DFT results

Within transition-state theory on ωB97M-V//r2SCAN+rVV10, the reaction O-H* + HfCp(NMe2)3 → O-Hf(C5H5)(NMe2)2* + HNMe2 (HfCp(NMe2)3 = (cyclopentadienyl)tris(dimethylamido)hafnium) on hydroxylated monoclinic ZrO2 (-111) surface with a bridging OH density of 4.5 nm⁻² (1.33 nm² cell, gas at 10 Pa) (remark: r2SCAN+rVV10 missed its lab check on sticking probabilities; a lower, reacted state exists) is found to have a log10 of the reverse rate constant in s⁻¹ (250 °C) of -14.5 and a log10 of the reaction probability per collision (250 °C) of 0.0.
The reaction O-H* + Hf(OtBu)4 → O-Hf(OtBu)3* + tBuOH (Hf(OtBu)4 = tetrakis(tert-butoxo)hafnium) at a full inhibitor layer of aniline (bound by aniline + OH* → C6H6N* + H2O; 4.2 per nm²) on non-crystalline HfO2 with 6.7 surface OH groups per square nanometer (1.19 nm² cell, gas at 10 Pa) was studied in transition-state theory on ωB97M-V//r2SCAN+rVV10 (remark: not checked against measurements; a surface atom is drawn up, over an unknown barrier; an unconfirmed saddle; one patch of a glass that a learned potential made; with estimated vibrations), where its log10 of the reverse rate constant in s⁻¹ (250 °C) equals 9.9 and its log10 of the reaction probability per collision (250 °C) equals -23.3.
The reaction [C5H7O2]* + Hf(MeCp)2Me(OMe) → Me* + [C5H7O2]Hf(MeCp)2(OMe)* (Hf(MeCp)2Me(OMe) = methoxo(methyl)bis(methylcyclopentadienyl)hafnium) at a full inhibitor layer of acetylacetone (enol) (bound by Hacac → C5H7O2* + ½ H2; 2.7 per nm²) on bare Cu(111) surface (1.48 nm² cell, gas at 10 Pa) was studied in transition-state theory on rev-vdW-DF2//r2SCAN+rVV10 (remark: not checked against measurements; a product has no bond to the surface, and might desorb; from a constrained structure, not a true saddle; the true top may be higher; with estimated vibrations), where its log10 of the reverse rate constant in s⁻¹ (250 °C) equals -6.8.
Within transition-state theory on rev-vdW-DF2//r2SCAN+rVV10, the reaction MoO2Cl2 → MoO2Cl* + Cl* on hydroxylated w-ZnO(0001) with 5.6 bridging OH nm⁻² (1.08 nm² cell, gas at 10 Pa) (remark: this method missed its lab check on sticking probabilities; a higher saddle may lie on the way; a lower path may exist; other bonds change too; the polar slab has an unscreened field) is found to have a log10 of the reverse rate constant in s⁻¹ (250 °C) of 10.4.
The reaction MoCp2H2 → MoH(C5H5)2* + H* (MoCp2H2 = bis(cyclopentadienyl)dihydridomolybdenum) on bare TiSi2(001) in the C54 phase (1.57 nm² cell, gas at 10 Pa) was studied in transition-state theory on rev-vdW-DF2//r2SCAN+rVV10 (remark: this method missed its lab check on sticking probabilities; a higher saddle may lie on the way; a structure isn't fully relaxed; the slab has a lower form), where its log10 of the reverse rate constant in s⁻¹ (250 °C) equals 9.6.
Within transition-state theory on r2SCAN+rVV10, the reaction HfCp2Me2 → Hf(C5H5)2Me* + Me* (HfCp2Me2 = bis(cyclopentadienyl)dimethylhafnium) at a full inhibitor layer of (dimethylamino)trimethylsilane (bound by SiMe3(NMe2) → SiC5H14N* + ½ H2; 2.0 per nm²) on bare W(110) surface (1.48 nm² cell, gas at 10 Pa) (remark: not checked against measurements; a product has no bond to the surface, and might desorb; the inhibitors move aside, over an unknown barrier; with estimated vibrations) is found to have a log10 of the reverse rate constant in s⁻¹ (250 °C) of -0.9.
Within transition-state theory on optB88-vdW//r2SCAN+rVV10, the reaction N-H* + MoO2Br2 → N-MoO2Br* + HBr on AlN(0001) with 3/4 ML NH2 and 1/4 ML NH3 on the top-layer Al atoms (1.00 nm² cell, gas at 10 Pa) (remark: r2SCAN+rVV10 missed its lab check on sticking probabilities; the adsorbed by-product has given its proton to another atom; the polar slab has an unscreened field) is found to have a log10 of the reverse rate constant in s⁻¹ (250 °C) of 11.0.
The reaction [C4H10N]* + MoCl5 → Cl* + [C4H10N]MoCl4 at a full inhibitor layer of butylamine (bound by BuNH2 → C4H10N* + ½ H2; 5.6 per nm²) on clean (100)-oriented TiN surface (1.78 nm² cell, gas at 10 Pa) was studied in transition-state theory on optB88-vdW//r2SCAN+rVV10 (remark: not checked against measurements; from a constrained structure, not a true saddle; in the adsorbed product the ligand only bridges to the surface; the top may be a constrained point on the way into the layer; with estimated vibrations), where its log10 of the reverse rate constant in s⁻¹ (400 °C) equals 6.7.
The reaction APTES → SiC9H23NO3* (in which the surface's N-Si bond parts; APTES = (3-aminopropyl)triethoxysilane) on amorphous Si3N4, surface groups: 4.3 NH2/nm² + 4.3 NH/nm² (1.16 nm² cell, gas at 10 Pa) was studied in transition-state theory on ωB97M-V//r2SCAN+rVV10 (remark: r2SCAN+rVV10 missed its lab check on sticking probabilities; its edge-sharing tetrahedra may be unusually reactive; one patch of a glass that a learned potential made; other bonds change too; the slab has a lower form; with estimated vibrations), where its log10 of the reverse rate constant in s⁻¹ (250 °C) equals -3.3.
The reaction HfCpCl3 → C5H4Cl3Hf* + H* (by C-H scission; HfCpCl3 = trichloro(cyclopentadienyl)hafnium) on bare Ru(0001) surface (1.01 nm² cell, gas at 10 Pa) was studied in transition-state theory on rev-vdW-DF2//r2SCAN+rVV10 (remark: this method missed its lab check on sticking probabilities), where its log10 of the reverse rate constant in s⁻¹ (250 °C) equals 7.2 and its log10 of the reaction probability per collision (250 °C) equals 0.0.
The reaction O-H* + GeH4 → O-GeH3* + H2 on non-crystalline Al2O3 with 7.2 surface OH groups per square nanometer (1.11 nm² cell, gas at 10 Pa) was studied in transition-state theory on ωB97M-V//r2SCAN+rVV10 (remark: r2SCAN+rVV10 missed its lab check on sticking probabilities; a higher saddle may lie on the way; a lower path may exist; one patch of a glass that a learned potential made; other bonds change too; the slab has a lower form), where its log10 of the reverse rate constant in s⁻¹ (250 °C) equals -6.9 and its log10 of the reaction probability per collision (250 °C) equals -17.8.
The reaction O-H* + Hf(NMe2)4 → O-Hf(NMe2)3* + HNMe2 (Hf(NMe2)4 = tetrakis(dimethylamido)hafnium) at a full inhibitor layer of trimethoxy(propyl)silane (bound by Si(nPr)(OMe)3 + H* → SiC5H13O2* + CH4O; 1.6 per nm²), less one molecule per cell, on non-crystalline Ta2O5 with 4.7 surface OH groups per square nanometer (1.27 nm² cell, gas at 10 Pa) was studied in transition-state theory on ωB97M-V//r2SCAN+rVV10 (remark: not checked against measurements; a higher saddle may lie on the way; an unconfirmed saddle; one patch of a glass that a learned potential made; the slab has a lower form; with estimated vibrations), where its log10 of the reverse rate constant in s⁻¹ (250 °C) equals -2.3 and its log10 of the reaction probability per collision (250 °C) equals -0.7.
Within transition-state theory on r2SCAN+rVV10, the reaction MoCl5 → MoCl4* + Cl* at a full inhibitor layer of CF3COOH (bound by CF3COOH → C2OF3* + O* + ½ H2; 3.9 per nm²) on bare Mo(110) (1.54 nm² cell, gas at 10 Pa) (remark: not checked against measurements; a product has no bond to the surface, and might desorb; from a constrained structure, not a true saddle; the inhibitors move aside, over an unknown barrier; with estimated vibrations) is found to have a log10 of the reverse rate constant in s⁻¹ (400 °C) of 5.7.
The reaction RuO4 → RuO4 (which only trades O with the surface, and is left with no bond to it) on OH-terminated a-WO3 (4.1 OH/nm²) as a model for tungsten native oxide (1.46 nm² cell, gas at 10 Pa) was studied in transition-state theory on r2SCAN+rVV10 (remark: this method missed its lab check on sticking probabilities; a product has no bond to the surface, and might desorb; one patch of a glass that a learned potential made; the saddle covers only part of the step; the saddle may be that of another motion), where its log10 of the reverse rate constant in s⁻¹ (250 °C) equals 1.3.
Within transition-state theory on optB88-vdW//r2SCAN+rVV10, the reaction HfCl4 → HfCl3* + Cl* at a full inhibitor layer of aniline (bound by aniline + OH* → C6H6N* + H2O; 3.6 per nm²) on OH-terminated wz-CoO(0001), 5.7 bridge-bonded OH per nm², a model for cobalt's native oxide (1.40 nm² cell, gas at 10 Pa) (remark: not checked against measurements; from a constrained structure, not a true saddle; other bonds change too; the constraint may raise the top; this method nearly closes the oxide's gap; with estimated vibrations) is found to have a log10 of the reverse rate constant in s⁻¹ (250 °C) of 3.1.
Within transition-state theory on r2SCAN+rVV10, the reaction N-H* + MoCl5 → N-MoCl4* + HCl on alpha-cristobalite SiO2(101) with 4.9 surface NH2 sites/nm² (1.63 nm² cell, gas at 10 Pa) (remark: this method missed its lab check on sticking probabilities; the adsorbed by-product has given its proton to another atom; the slab has a lower form; the surface is metastable, as it has a lower form) is found to have a log10 of the reverse rate constant in s⁻¹ (250 °C) of 10.3.
Within transition-state theory on r2SCAN+rVV10, the reaction Hf(NMe2)4 → C8H23HfN4* + H* (by C-H scission; Hf(NMe2)4 = tetrakis(dimethylamido)hafnium) at a full inhibitor layer of acetic acid (bound by AcOH → C2H3O2* + ½ H2; 6.8 per nm²) on bare Co(0001) surface (1.47 nm² cell, gas at 10 Pa) (remark: not checked against measurements; a product has no bond to the surface, and might desorb; the inhibitors move aside, over an unknown barrier; with estimated vibrations) is found to have a log10 of the reverse rate constant in s⁻¹ (250 °C) of 6.5.
The reaction O-H* + WCl5 → O-WCl4* + HCl on Cu native-oxide surrogate, Cu2O(100) with 5.6 bridging OH per square nanometer (1.43 nm² cell, gas at 10 Pa) was studied in transition-state theory on HSE06-D3(BJ)//r2SCAN+rVV10 (remark: r2SCAN+rVV10 missed its lab check on sticking probabilities; a lower, reacted state exists; with estimated vibrations), where its log10 of the reverse rate constant in s⁻¹ (250 °C) equals 6.7 and its log10 of the reaction probability per collision (250 °C) equals 0.0.